Computed values

solid W(iPr-amd)(C5Me5)(C3H9NSi) (C3H9NSi has SMILES C[Si](C)(C)[N-2]) (molecular crystal, SG P21/c, 8 f.u./primitive cell) was studied in r²SCAN-D4//rev-vdW-DF2 (remark: the same calculation in rev-vdW-DF2 missed its lab check on differences between like compounds), where its magnitude of the static lattice energy (vibrations neglected) equals 123.5 kJ/mol, its enthalpy of sublimation at 298 K, estimated as the static sublimation energy minus 2RT equals 118.5 kJ/mol and its D4 dispersion contribution to the static sublimation energy equals 85.5 kJ/mol.
the sublimation Ga2(C6H14NO)2(Me)4(s) → Ga2(C6H14NO)2(Me)4(g) (C6H14NO has SMILES CC(C)N([O-])C(C)C) (hypothetical molecular crystal isostructural with the Al analogue, space group P-1, 1 f.u. per primitive cell) was studied in r²SCAN-D4//rev-vdW-DF2 (remark: the same calculation in rev-vdW-DF2 missed its lab check on differences between like compounds), where its magnitude of the static lattice energy (vibrations neglected) equals 115.0 kJ/mol, its subl. enthalpy (298 K) equals 112.0 kJ/mol and its D4 dispersion contribution to the static sublimation energy equals 81.8 kJ/mol.
Within PBE0-D4//rev-vdW-DF2, the V(acac)3 crystal (molecular crystal, space group P21/c) (remark: the same calculation in rev-vdW-DF2 missed its lab check on differences between like compounds) is found to have a magnitude of the static lattice energy (vibrations neglected) of 127.3 kJ/mol, a subl. enthalpy (298 K) of 122.1 kJ/mol and a D4 dispersion contribution to the static sublimation energy of 133.2 kJ/mol.
solid La(C5Me5)2(C5HMe4) (C5HMe4 has SMILES Cc1c(C)c(C)[cH-]c1C) (hypothetical molecular crystal isostructural with its dysprosium counterpart, space group P-1, 4 formula units per primitive cell) was studied in r²SCAN-D4//rev-vdW-DF2 (remark: the same calculation in rev-vdW-DF2 missed its lab check on differences between like compounds), where its magnitude of the static lattice energy (vibrations neglected) equals 129.1 kJ/mol, its enthalpy of sublimation at 298 K, estimated as the static sublimation energy minus 2RT equals 124.2 kJ/mol and its D4 dispersion contribution to the static sublimation energy equals 95.4 kJ/mol.